Simulation summary

Task: estimate the HSE06 result for the cesium rubidium sodium selenide CsRbNa2Se2 (space group P4mm, #99).
Answer: me* 0.26 m_e

Q: What does PBEsol give for Cd2Zn2S3Se (space group Pmm2)?
A: The me* is 0.12 m_e.

Task: estimate the PBEsol+D3(BJ) result for orthorhombic perovskite magnesium metagermanate.
Answer: me* 0.38 m_e

Task: estimate the PBEsol result for the strontium tin sulfide Sr4SnS5 (space group R-3m, #166).
Answer: me* 0.37 m_e

Task: estimate the TASK result for the bismuth aluminum selenide BiAlSe3 (space group R3m, #160).
Answer: me* 0.34 m_e

Task: estimate the r²SCAN result for Ga4SiO4 (space group I-4, #82).
Answer: me* 0.21 m_e

Task: estimate the MS-PBEl result for TiSi5C6 (space group P3m1).
Answer: me* 1.15 m_e

Q: What does PBEsol give for Zr3Si3N8 (space group R-3m, #166)?
A: The me* is 0.50 m_e.